{"compound": "dissociative (e,2e) ionization of gas-phase Mo(C4H6)(CO) to CO⁺ and neutral Mo(C4H6)", "system": "ligand: butadiene", "method": "PBE0-D3(BJ)//ωB97X-D3(BJ)", "remark": "not checked against measurements; a ground state's spin is unsure", "thermodynamic threshold energy at 0 K [eV]": 16.22}
{"compound": "gas-phase ion-pair formation e⁻ + Zn(allyl)Me → ZnMe⁺ + allyl⁻ + e⁻", "method": "CCSD(T)//ωB97X-D3(BJ)", "remark": "not checked against measurements", "thermodynamic threshold energy at 0 K [eV]": 9.37}